compound	symmetry	theory	result	measured
Zr3NbC2N2	R-3m	r2SCAN meta-GGA	density 7.18 g/cm³; energy above competing phases 6 meV/atom; cohesive energy 7.45 eV/atom; states at Fermi level 0.30 per eV per atom	-
cubic Sr<sub>2</sub>Si	Fm-3m	r2SCAN+rVV10	density 3.08 g/cm³; energy above competing phases 19 meV/atom; cohesive energy 3.36 eV/atom	-
Sr2AuBi	Fm-3m	r2SCAN meta-GGA	density 7.63 g/cm³; energy above competing phases 38 meV/atom; cohesive energy 3.30 eV/atom	-
NaFeAs2O7	P21/c	r2SCAN+U	density 3.99 g/cm³; energy above competing phases -9 meV/atom	-
Ta<sub>6</sub>Nb<sub>5</sub>	C2/m	r2SCAN meta-GGA	density 12.99 g/cm³; energy above competing phases 5 meV/atom; cohesive energy 7.22 eV/atom; states at Fermi level 1.27 per eV per atom	-
TiTaC	Pnma	r2SCAN meta-GGA	density 9.92 g/cm³; energy above competing phases 10 meV/atom; cohesive energy 7.48 eV/atom; states at Fermi level 0.48 per eV per atom	-
Ag<sub>3</sub>CuCl<sub>4</sub>	Pmn2<sub>1</sub>	r2SCAN meta-GGA	density 4.72 g/cm³; energy above competing phases 40 meV/atom; cohesive energy 2.81 eV/atom	-
HgIn<sub>2</sub>Se<sub>3</sub>	Pmma	r2SCAN+rVV10	density 5.94 g/cm³; energy above competing phases 149 meV/atom; cohesive energy 2.77 eV/atom	-
Ti<sub>3</sub>Cu<sub>2</sub>	I4/mmm	r2SCAN meta-GGA	density 6.10 g/cm³; energy above competing phases 56 meV/atom; cohesive energy 4.44 eV/atom; states at Fermi level 1.11 per eV per atom	-
InMo<sub>3</sub>Se<sub>3</sub>	P6<sub>3</sub>/m	r2SCAN+rVV10	density 6.92 g/cm³; energy above competing phases 6 meV/atom; cohesive energy 4.61 eV/atom	-
Lu3TaO7	C2221	r2SCAN meta-GGA	density 9.68 g/cm³; energy above competing phases 14 meV/atom; cohesive energy 7.37 eV/atom	-
Sr<sub>3</sub>WN<sub>3</sub>	P6<sub>3</sub>/m	r2SCAN meta-GGA	density 5.56 g/cm³; energy above competing phases 39 meV/atom; cohesive energy 4.94 eV/atom; states at Fermi level 0.12 per eV per atom	-
PbMg<sub>2</sub>F<sub>6</sub>	P-31m	r2SCAN+rVV10	density 4.97 g/cm³; energy above competing phases 38 meV/atom; cohesive energy 4.75 eV/atom	-
Hf<sub>3</sub>Tc<sub>2</sub>Ni	P4/mmm	r2SCAN meta-GGA	density 13.03 g/cm³; energy above competing phases -10 meV/atom; cohesive energy 6.58 eV/atom; states at Fermi level 0.41 per eV per atom	-
TlVO<sub>3</sub>	Pbcm	r2SCAN meta-GGA	density 6.05 g/cm³; energy above competing phases 2 meV/atom; cohesive energy 5.16 eV/atom	density 6.09 g/cm³ (290 K)
Ag<sub>16</sub>InGa<sub>7</sub>Al<sub>8</sub>S<sub>32</sub>	I-4	r2SCANh	density 4.30 g/cm³; energy above competing phases 2 meV/atom	-